Computed values

According to DFT-LDA, the (100) surface of BeTl2SiTe4 (space group I-42m) (8.3 Å film) (remark: doubtful: it includes the strain energy of another functional's geometry) has a surface formation energy of 0.32 J/m2. According to r2SCAN meta-GGA, the (311) surface of Mn3Ge (space group Pm-3m) (5.4 Å film) (remark: doubtful) has a surface formation energy of 1.44 J/m2.